Calculated properties

According to PBEsol on rescaled r²SCAN geometries, the Al_Mo-H_i pair in cubic Mo (molybdenum) (space group Im-3m) (108-site cell, d_pair = 4.76 Å, 1 host neighbor in common, CN(H–Mo) = 4) (remark: not checked against measurements) has a binding energy (positive if they attract) of 0.036 eV.

At the r2SCAN meta-GGA level, the Al_Ru-N_i pair in hexagonal Ru (ruthenium metal) (space group P6_3/mmc) (supercell of 96 sites, pair distance 1.99 Å, 2 shared host neighbours, N with 5 neighbouring Ru) (remark: not checked against measurements; the interaction reaches far, so further shells and periodic images may matter) shows a binding energy (positive if they attract) of 0.410 eV.